InGa5Sb6 (indium gallium antimonide) in P3m1, neutral v_Ga defect (site 5 of 5), 36-atom cell, chemical potentials of the pure elements
functional: DFT (r2SCAN)
remark: doubtful
defect formation enthalpy ΔHf: 2.30 eV

SbSiTe2Y4 in P2/m, P_Te defect (site 2 of 2), doped with 25% phosphorus
functional: DFT (r2SCAN)
unit-cell parameter a: 7.410 angstrom
b-axis lattice constant: 4.284 angstrom
cell length c: 7.432 angstrom
avg. dopant–NN distance (6 neighbors): 3.033 angstrom
atomic volume change ΔΩ/Ω0: -3.024 %